According to hybrid DFT (HSE06), GaInCu2S4 (space group I-42m) (at 4.5 gigapascals) has an a of 5.344 Å, a c of 10.64 Å, a mass density of 4.807 g/cm³, a mean NN distance of 2.287 Å, a shortest Cu–X distance (X in the first shell) of 2.275 Å and a maximum first-shell Cu–neighbour separation r_max of 2.275 Å.